Simulation summary

Our DFT code (PBE) predicts that CuZn alloyed with 2% Be occupying Zn sites has an antiphase boundary energy on the slip plane of 124 mJ/m², an anti-phase boundary (APB) energy on the cross-slip plane of 60 mJ/m² and a solute-induced Δa/a₀ of -0.285 %.
DFT-PBE predicts that RuAl with 2.8% Re for Ru has an antiphase boundary energy on the slip plane of 646 mJ/m², an anti-phase boundary (APB) energy on the cross-slip plane of 886 mJ/m², a solute-induced Δa/a₀ of 0.119 % and an energy change upon site exchange of -0.16 eV.
VASP (PBEsol), unrelaxed predicts that Al₃Sc alloyed with 3% Ta occupying Sc sites has an antiphase boundary energy on the slip plane of 669 mJ/m², an anti-phase boundary (APB) energy on the cross-slip plane of 492 mJ/m² and a solute-induced Δa/a₀ of -0.470 %.
Our DFT code (PBE) gives RuAl alloyed with 6% Sn occupying Al sites an antiphase boundary energy on the slip plane of 770 mJ/m², an anti-phase boundary (APB) energy on the cross-slip plane of 1014 mJ/m² and a solute-induced Δa/a₀ of 1.03 %.
VASP (PBEsol), unrelaxed gives Al3Sc with 6% Hf for Sc an antiphase boundary energy on the slip plane of 703 mJ/m², an anti-phase boundary (APB) energy on the cross-slip plane of 534 mJ/m² and a solute-induced Δa/a₀ of -0.176 %.
DFT-PBE predicts that RuAl alloyed with 1.35% Au occupying Ru sites has an antiphase boundary energy on the slip plane of 755 mJ/m², an anti-phase boundary (APB) energy on the cross-slip plane of 1015 mJ/m², a solute-induced Δa/a₀ of 0.111 % and an energy change upon site exchange of 3.15 eV.